formula, space group, case, method, remark, result
Rb3K2AgSb2, "R-3m, No. 166", "V_Sb× center, 32-atom supercell", PBEsol, doubtful, net μ_spin per cell 0.500 Bohr magnetons; highest spin magnetic moment among all atomic sites 0.012 Bohr magnetons
Li2CaMgCl6, "R3, No. 146", "Sc_Ca center, 1 in every 4 substituted", LDA, -, net μ_spin per cell 1 Bohr magnetons; highest spin magnetic moment among all atomic sites 0.798 Bohr magnetons
cubic zinc sulfide, -, "Rh_Zn center, Rh doping level: 12.5%", TM, -, net μ_spin per cell 2.996 Bohr magnetons; highest spin magnetic moment among all atomic sites 1.729 Bohr magnetons
Al2Si2O7, "P2_1/c, No. 14", "Si_Al× center, 44-atom supercell", PBEsol, -, net μ_spin per cell 1 Bohr magnetons; highest spin magnetic moment among all atomic sites 0.182 Bohr magnetons
ordered Mg0.25Cd0.75Te, "I-42m, No. 121", "In_Cd center (site 1 of 2), 1 in every 12 substituted", r2SCAN, doubtful, net μ_spin per cell 0.500 Bohr magnetons; highest spin magnetic moment among all atomic sites 0.130 Bohr magnetons
γ-gallium selenide, "R3m, No. 160", "Rh_Ga center (site 1 of 2), 1 in every 14 substituted", AK13, -, net μ_spin per cell 2 Bohr magnetons; highest spin magnetic moment among all atomic sites 1.106 Bohr magnetons
thoreaulite (Ta2SnO6), -, "Ga_Sn center, 1 in every 4 substituted", PBEsol, -, net μ_spin per cell 1 Bohr magnetons; highest spin magnetic moment among all atomic sites 0.175 Bohr magnetons
Ge2N2O, "Cmc2_1, No. 36", "Au_Ge center, 1 in every 12 substituted", PBEsol, doubtful: it relaxed to a cell whose proportions differ from the given one's by over 8%, net μ_spin per cell 1 Bohr magnetons; highest spin magnetic moment among all atomic sites 0.249 Bohr magnetons
Sc2GeSb2Te7, "P-3m1, No. 164", "Bi_Te center (next to 3 Sc), 1 in every 21 substituted", MGGAC, "doubtful: the moment doesn't fit the electron count, so bands are partly filled on this k-mesh", net μ_spin per cell 0.778 Bohr magnetons; highest spin magnetic moment among all atomic sites 0.210 Bohr magnetons
SrCaPI, "R3m, No. 160", "La_Ca center, 1 in every 7 substituted", HSE06, doubtful, net μ_spin per cell 0.250 Bohr magnetons; highest spin magnetic moment among all atomic sites 0.033 Bohr magnetons
Hf2TiCrN4, I-4m2, "Fe substituting for Cr, 1 in 4", r2SCAN+rVV10, doubtful, net μ_spin per cell 12.63 Bohr magnetons
PbFCl-type calcium hydride chloride, -, "Se_Cl center, 1 in every 16 substituted", r2SCAN, -, net μ_spin per cell 1 Bohr magnetons; highest spin magnetic moment among all atomic sites 0.573 Bohr magnetons